First-principles data

Hf3Si2 (P4/mbm), point defect Pt_{Hf} (4-fold site), 1 in 24 by TM -> density of states within about 0.4 eV of the Fermi level 0.630 states/eV per atom
Fe11AgGe4 (P-43m) by SCAN -> density of states within about 0.4 eV of the Fermi level 0.674 states/eV per atom, spin polarisation near the Fermi level -43.89 %, largest spin moment on one atom 2.733 μB
Ca6Au5Cu (Cmmm), point defect V_{Au}⁰ (site 3 of 3), 36-atom cell by hybrid DFT (HSE06) -> density of states within about 0.4 eV of the Fermi level 0.561 states/eV per atom
Ca2BiS (R-3m) by DFT (LDA) -> density of states within about 0.4 eV of the Fermi level 0.290 states/eV per atom
Nb2Mo6CN7 (P3m1), point defect Bi_{Mo} (site 2 of 6), 16.7% Bi by MS0 -> density of states within about 0.4 eV of the Fermi level 0.322 states/eV per atom
InAl2NAs2 (P1) by DFT-PBEsol -> density of states within about 0.4 eV of the Fermi level 0.097 states/eV per atom
CrMoPt6 (P-6m2) by TM -> density of states within about 0.4 eV of the Fermi level 1.088 states/eV per atom, spin polarisation near the Fermi level 29.68 %, largest spin moment on one atom 2.964 μB, energy of mixing from MoPt3 and CrPt3 in the P63/mmc structure -13.36 meV/atom
MgSc2B6 (P6/mmm) by DFT-PBEsol -> density of states within about 0.4 eV of the Fermi level 0.241 states/eV per atom, shear modulus (Hill average) 179.6 GPa, Young's modulus (Hill average) 406.4 GPa, elastic constant C11 487.4 GPa, elastic constant C12 60.76 GPa, elastic constant C13 51.35 GPa
fcc nickel, point defect V_{Ni}⁰, 27-atom cell by DFT-PBEsol -> density of states within about 0.4 eV of the Fermi level 1.550 states/eV per atom, spin polarisation near the Fermi level -63.89 %, net spin moment of the cell 16.11 μB, largest spin moment on one atom 0.655 μB
Co3Si (P63/mmc), point defect Pd_{Si}, 1 in 6 by r²SCAN+rVV10 (remark: doubtful: the cells may be in different spin or electronic states, so their differences needn't come from the stated change) -> density of states within about 0.4 eV of the Fermi level 0.892 states/eV per atom, net spin moment of the cell 26.59 μB
ordered In0.75Ga0.25P0.5Sb0.5 (R3m), point defect Ga_{In}⁰ (next to 4 P), 32-atom cell by r²SCAN+D3(BJ) -> density of states within about 0.4 eV of the Fermi level 0.036 states/eV per atom
Hf5C3Sn2 (C2/m), N substituting for C (site 2 of 2), 1 in 9 by DFT-PBEsol -> density of states within about 0.4 eV of the Fermi level 0.304 states/eV per atom
CaY2ZrAs4 (P2/m), point defect Se_{As} (next to 1 Ca, 3 Y and 2 Zr), 1 in 16 by SOGGA -> density of states within about 0.4 eV of the Fermi level 0.188 states/eV per atom
TiNb4TaC6 (P1), neutral C vacancy (next to 4 Nb and 2 Ta), 36-atom cell by hybrid DFT (HSE06) -> density of states within about 0.4 eV of the Fermi level 0.271 states/eV per atom
Cu2Sb2S5, 2D slab by DFT-PBEsol -> density of states within about 0.4 eV of the Fermi level 0.532 states/eV per atom
YCu3Ga2 (Cmmm) by vdW-DF-C09 -> density of states within about 0.4 eV of the Fermi level 0.371 states/eV per atom
Pd4In3 (R-3), Zn substituting for In, 1 in 12 by BEEF-vdW -> density of states within about 0.4 eV of the Fermi level 0.383 states/eV per atom
Sr2MgGa3Al4 (C222), Ba substituting for Sr, 1 in 6 by r²SCAN+SOC -> density of states within about 0.4 eV of the Fermi level 0.242 states/eV per atom
ordered Hf0.5Ti0.5W7 (Cmmm), point defect Hf_{W}⁰ (site 1 of 6), 32-atom cell by DFT-PBEsol -> density of states within about 0.4 eV of the Fermi level 0.520 states/eV per atom
Cu2Te (C2/m), S substituting for Te, 1 in 8 by rVV10 -> density of states within about 0.4 eV of the Fermi level 0.260 states/eV per atom
Sc4AuZnGa2 (R-3m), point defect V_{Ga}⁰, 32-atom cell by DFT-PBEsol -> density of states within about 0.4 eV of the Fermi level 0.804 states/eV per atom
Zr3InC (Pm-3m), Nb substituting for Zr, 8.33% Nb by DFT (r2SCAN) (remark: doubtful: the cells may differ in a second way, such as a distortion that only some of them made, so their differences needn't come from the stated change) -> density of states within about 0.4 eV of the Fermi level 0.532 states/eV per atom
Nb5Te4 (I4/m), point defect B_{Te}, 1 in 12 by DFT (r2SCAN) -> density of states within about 0.4 eV of the Fermi level 0.540 states/eV per atom
MgRh2 (Fd-3m), point defect Ir_{Rh}, 1 in 16 by WC -> density of states within about 0.4 eV of the Fermi level 1.046 states/eV per atom